Calculated properties

beta-CSi, Si vacancy defect adjacent to H in an interstitial position (v_Si–H_i), 3C polytype, charge 0, spin 3/2, about C3v symmetry, nucleus: C with 4 Si at 1.88 to 1.90 Å, 2.91 Å from the atom with the most spin, mean of 3 alike by r²SCAN on HSE06 geometries (remark: a state with opposed spins is lower; not HSE06's ground state; in a test radical the isotropic part was over 25% off the all-electron value) => A_iso(¹³C) 7.05 MHz, dipolar ¹³C hyperfine coupling constant T (A∥ = a_iso + 2T) 1.78 MHz
cubic diamond (C), vacancy adjacent to H in an interstitial position (v_C–H_i), charge 0, spin 3/2, about C3v symmetry, nucleus: C with 4 C at 1.49 to 1.55 Å, 1.49 Å from the atom with the most spin, mean of 6 alike by HSE06 (remark: a state with opposed spins is lower; not HSE06's ground state) => A_iso(¹³C) -7.15 MHz, dipolar ¹³C hyperfine coupling constant T (A∥ = a_iso + 2T) 0.80 MHz, Voronoi atomic spin population ρ 0.001 electrons, s-orbital spin population in the atom's PAW sphere -0.003 electrons, site-projected net spin of p character (PAW sphere) -0.011 electrons